{"compound": "Wulff-shaped particle of α-PbO2-type (Pbcn) TiO2", "system": "Δμ(H2O) = -1.5 eV vs. the isolated molecule at 0 K, from bulk and surface energy terms alone", "method": "one-shot HSE06 on r2SCAN+rVV10 orbitals and geometries", "remark": "the same calculation in r2SCAN+rVV10 missed its lab check; probably wrong, as the bulk phases come out in the wrong order", "equivalent sphere diameter above which it is more stable than the rutile (P42/mnm) phase (at that phase's density) [nm]": 67}